Calculated properties

Calculations on hexagonal AuSn(0001)/trigonal Er<sub>2</sub>O<sub>2</sub>Se(0001) with r2SCAN+rVV10 yield a shortest nearest-neighbor distance across the interface of 2.23 Å. With r2SCAN+rVV10, we obtain for orthorhombic Nb<sub>2</sub>B<sub>3</sub>(010)/X<sub>1</sub>-La<sub>2</sub>SiO<sub>5</sub>(010), fit 2 (remark: this method failed a lab check: work of separation) a work of separation per unit area of 1.33 J m⁻². Calculations on F-43m InP(100) on Pnma LaAsTe(101) with r2SCAN+rVV10 yield a work of separation per unit area of 0.605 J m⁻², a shortest nearest-neighbor distance across the interface of 2.88 Å and an interface dipole of 0.634 eV. Calculations on the 1T-TaS<sub>2</sub>/ML ZrS<sub>2</sub> junction with r2SCAN+rVV10 with HSE06 band edges (remark: this method failed a lab check: a barrier's change between two contacts, against spectra) yield an electron injection barrier of 0.316 eV and a hole injection barrier of 1.67 eV.